Calculated properties

Crystal  Symmetry  Case  Theory  Remark  Result
m-zirconium dioxide  -  defect pair of an yttrium-on-zirconium substitution and a titanium-on-zirconium substitution (Y_Zr–Ti_Zr), charge 0, spin 1/2, about C1 symmetry, nucleus: Y with 7 O at 2.16 to 2.47 Å, part of the defect, 4.61 Å from the atom with the most spin  DD-PBE0 on HSE06 geometries  a lower, rearranged state exists; the isotropic part lacks core polarization  isotropic hyperfine constant a of yttrium-89 -4.85 MHz; A_dip(⁸⁹Y) (A∥ = A_iso + 2A_dip) -1.15 MHz
P42/nmc tetragonal HfO2 containing 12.5% yttrium and 6.25% molybdenum on the metal sites  -  stress-free, one quasi-random Hf26Y4Mo2O64 cell  GGA-PBEsol  not checked against measurements; the tetragonal cell is distorted, and is tetragonal only on average  pseudocubic lattice parameter, shortest axis 5.079 Å; length of the middle pseudocubic axis 5.104 Å; pseudocubic long-axis length 5.183 Å
fluorinated bixbyite In2O3(111), with 3.4 bridging F per nm²  -  F atom (in C5HF6O2; bonded to C; one of 6 alike) of reacted hexafluoroacetylacetone (enol) (split into C5HF6O2 (on In) and H (on O)), coverage 0.56 per nm²  PBEsol ΔSCF on r²SCAN+rVV10 geometries  not checked against measurements; other products may be lower  ΔEB(F 1s) vs. F bonded to C in gas-phase Hhfac, mean of 6 alike atoms -0.95 eV
interstitial O at the (114)[1-10] symmetric tilt grain boundary in C11b MoSi2  -  one solute atom per 0.81 nm²  r²SCAN  not checked against measurements; the host has moments that may be an artifact; the fracture surfaces are metastable  Rice-Wang change in cleavage work per impurity atom (negative when embrittling), impurity at its minimum-energy site on either cleaved surface -2.24 eV; work of separation with solute minus that without, per area (solute at the most stable site of either fracture surface) -0.44 J m-2
Zr(C2H5)Br3(ads) → ZrBr3(ads) + C2H5(ads) on Al-terminated ZrAl3-type ZrAl3(110)  -  -  r²SCAN+rVV10//rev-vdW-DF2  this method puts whole depositions too far uphill  reaction energy at infinite separation of the adsorbed species 0.50 eV
4H-SiC  P63mc  N on C's site next to O on C's site, 4H polytype, charge -1, C1 symmetry, local vibrational mode: the highest of 2, an asymmetric Si-O-Si stretch  PBEsol at r²SCAN's lattice  -  ν_harm 988 1/cm
low-cristobalite SiO2(101) (single-silanol coverage: 4.9 nm⁻²)  -  band of the Si-O stretch of O bonded to Mg and Si (one mode per cell) at the reacting site after the step Mg-O-H* + HfCl4 → Mg-O-HfCl3* + HCl (earlier: MgCp2 binds at O-H and loses Cp as CpH, then H2O replaces the grafted group's Cp with OH, releasing CpH), 1.6 nm² cell  rev-vdW-DF2  such values missed their lab check in r2SCAN+rVV10; the product may have lower forms  ν̃_harm 1076 1/cm
gallium nitride  -  defect pair of a calcium-on-gallium substitution and a boron-on-gallium substitution (Ca_Ga–B_Ga), net spin 1 μB at charge 0 and 0 μB at charge -1  r²SCAN  such barriers missed their lab check, and real ones can be far lower  classical e⁻ capture barrier (CCD curve crossing, q_initial = 0) 0.54 eV
polar orthorhombic (Pca21) ZrO2 with Zn on 3.12% of the cation sites and compensating vacancies on 1.56% of the O sites  -  (111) film at +2% biaxial strain, one quasi-random Zr31ZnO63 cell, lowest unconstrained path found for polarization reversal in 32 formula units  HSE06 on r²SCAN+rVV10 geometries  not checked against measurements  barrier height for polarization switching 10.7 meV per formula unit
elementary step CH3CH(CH3)N* → CH3C(CH3)N* + H* on the Al/Cu-terminated η2-CuAl(001) surface, with cell axes ordered b < c < a  -  -  RPBE//rev-vdW-DF2  not checked against measurements  reaction energy at infinite separation of the adsorbed species -0.44 eV
gaseous SO2F  -  name: fluorodioxosulfur  binary-encounter-Bethe (BEB) theory on G0W0 levels//ωB97X-D3(BJ)  not checked against measurements  total cross section for ionization by electron impact at 200 eV 5.78 Å²; total cross section for ionization by electron impact at 500 eV 3.70 Å²; total cross section for ionization by electron impact at 1000 eV 2.33 Å²
cubic ruthenium monosilicide  Pm-3m  under a constant hydrostatic tension of 2 GPa, in tension along [100], other stresses relaxed, stress and strain counted from the hydrostatic state  r²SCAN  not checked against measurements; approximate; only a few wavevectors were tested  ideal strength (true stress, limited by phonon instability) 27.3 GPa; tensile engineering strain at first instability 8.3 %